Simulation summary

formula & case & functional & remark & spin moment change Δms of the FM slab on coating [μB per molecule] \\
\hline
pristine Co(0001) & ordered monolayer of the carboxylic acid C13H26O2 (R-COOH → RCOO* + ½ H2, R = dodecyl), Γ = 3.81 molecules nm⁻², 1/cell & optB88-vdW on rev-vdW-DF2 geometries & not checked against measurements; uncertain by about 0.2 μB & 0.0 \\